DFT results

| Crystal | Symmetry | System | Functional | Remark | Result |
|---|---|---|---|---|---|
| free-standing α-Al2O3(10-10) slab (corundum, R-3c) with 8 cation layers | - | indexed on a 4.8 × 4.8 × 13.0 Å cell, 2×1 cell, bare, doped with 1 Y for Al per 123 Å² cell, dopants in the middle layers | r²SCAN+rVV10 | not checked against measurements | solution energy (taking up bixbyite Y2O3 and giving off corundum) 1.608 eV per Y; doping-induced change in vacuum-level offset (absolute value) 0.03 eV |
| wurtzite ZnO | P63mc | In on Zn's site, charge +1, no free-carrier scattering, 1e20 defects/cm³, averaged over directions | PBEsol (partly with r²SCAN force constants) + T-matrix and Boltzmann transport | the same calculation in r2SCAN missed its lab check on dopants that give free carriers; the defect's scattering is probably a little low | lattice thermal conductivity κL at room temperature for a boundary mean free path of 20 nm 9.23 W m⁻¹ K⁻¹; lattice thermal conductivity κL at room temperature for a boundary mean free path of 100 nm 17.0 W m⁻¹ K⁻¹; lattice thermal conductivity κL at room temperature for a boundary mean free path of 1000 nm 26.6 W m⁻¹ K⁻¹ |
| H adsorbed on clean W(110), coverage 10.6 nm⁻² | - | simulation cell with a 0.85 nm² cross-section parallel to the surface | r²SCAN+rVV10 | - | mean net atomic charge (Bader) before modification, surface W that gains 2 added H neighbors -0.07 e; mean net atomic charge (Bader) after modification, surface W with 2 added H neighbors 0.25 e; average initial length of the W–W back bonds left unbroken by the modification, for surface W atoms that bond to 2 added H 2.717 Å; mean bond distance from surface W carrying 2 added H to its back-bonded W neighbours, intact bonds, after modification 2.722 Å |
| slab model of the monoclinic HfO2 (010) surface (P21/c, free-standing, 12 cation layers) | - | bare surfaces | r²SCAN+rVV10 | not checked against measurements; the k-mesh can miss a band edge | ionization energy averaged over both surfaces 8.26 eV; mean electron affinity of the two faces 3.98 eV; calculated band gap (counting any surface states) 4.28 eV |
| wurtzite InN | P63mc | Sb on In's site, charge +2 | GGA-PBEsol | the host's gap nearly or wholly closes in this functional | Sb–N bond-stretching force constant (4 nearest N neighbours) 11.5 eV/Å² |
| bare Ru(0001) versus amorphous Si3N4 with 4.3 NH2 and 4.3 NH per nm² | - | initial uptake of tetrakis(dimethylamido)titanium after the inhibitor acetylacetone (enol) (100 Pa; a full layer wherever it stays), precursor at 10 Pa | transition-state theory on optB88-vdW//r²SCAN+rVV10 (no better than guessing on published processes) | r2SCAN+rVV10 missed its lab check on sticking probabilities; first steps on ideal surfaces, not a film's selectivity; one patch of a glass that a learned potential made; the limits are for a further step that takes 1 s or no time; the slab has a lower form; this approach missed its lab check on selectivity | lower estimate of log10 of the relative uptake rate, Ru(0001) vs. Si3N4, at T = 150 °C 57.2; lower estimate of log10 of the relative uptake rate, Ru(0001) vs. Si3N4, at T = 250 °C 45.7; lower estimate of log10 of the relative uptake rate, Ru(0001) vs. Si3N4, at T = 350 °C 38.0; upper limit of the log10 uptake-rate ratio Ru(0001)/Si3N4 at 150 °C 78.2; upper limit of the log10 uptake-rate ratio Ru(0001)/Si3N4 at 250 °C 62.7; upper limit of the log10 uptake-rate ratio Ru(0001)/Si3N4 at 350 °C 52.2 |
| amorphous In-Ga oxide (In:Ga = 3:1) | - | In atom (bonded to 5 O; 3.67 Å from the defect) at an O vacancy (charge +2; the missing O was bonded to 4 In; nearest metals In at 2.0 Å, In at 2.2 Å, In at 2.3 Å, In at 3.0 Å and Ga at 3.2 Å) | HSE06 on r²SCAN geometries | such values missed their lab check, which had only other elements; a learned potential made the glass | ¹¹⁵In quadrupolar coupling constant C_Q -192 MHz |
| the gas-phase ion-pair formation e⁻ + MoH2Cl → MoHCl⁺ (rearranged) + H⁻ + e⁻ | - | - | B2GP-PLYP-D3(BJ)//ωB97X-D3(BJ) | not checked against measurements | 0 K thermochemical limit for the reaction 9.98 eV |
| aqueous conversion of [WO2(C4H4O6)(OH)]⁻ (distorted octahedral, singlet, ligand bound by 1 alcohol O and 2 carboxyl O, protonated at alcohol O and carboxyl O) to [WO2(C4H4O6)(OH)]⁻ (trigonal bipyramidal, singlet, ligand bound by 1 alcohol O and 1 carboxyl O, protonated at alcohol O and carboxyl O) | - | ligand, in any protonation state: L-tartrate | r²SCAN-D4/SMD//B3LYP-D4 with no outer waters | not checked against measurements | change in standard Gibbs free energy at 25 °C 3.3 kJ/mol |
| gaseous InMe2F⁺ | - | doublet, cation of: fluorodimethylindium | ωB97X-D3(BJ) | - | min. In-C distance (centre to ligand) 2.095 Å; longest centre–ligand distance r_max(In–C) 2.494 Å; d(In–F) 1.891 Å; angle subtended at In by two C atoms 110 °; narrowest C–In–F angle 90 °; maximum bond angle θ(C-In-F) 160 ° |
| noncrystalline SiO2 surface with 4.1 OH per 100 Å² | - | etch step (*O)3Si(OH) + H2O(g) → (*O)2Si(OH)2 + *OH (H2O breaking the Si-O back bond, with a neighbouring group of the surface as the proton's relay), four-coordinate Si site, Si-O = 1.59/1.62/1.64/1.65 Å in the initial state, 1.65 Å bond dissociates, 1.45 nm² periodic cell | r²SCAN+rVV10 | one patch of a glass that a learned potential made; one site of one small amorphous model; the surface is metastable, as it has a lower form; charges from the smooth valence density | Bader effective charge of the reacting Si atom at the reaction's saddle point 3.23 e |
| first transition state in the aqueous cleavage of the Si-N bond of Si(OSiH3)2(OH)-NHSiH3 (a cluster model of silicon oxynitride) by HF | - | 3 further explicit waters, etchant at 1 mol/L, associative path; at this point: Si-F forms and H transfer | B3LYP-D4/C-PCM | - | distance between the central Si and the leaving N 1.707 Å; imaginary-mode frequency νi (magnitude) 176 cm-1; Si···F distance for the bond being formed 2.169 Å; attack angle relative to the bond to the leaving group 82 ° |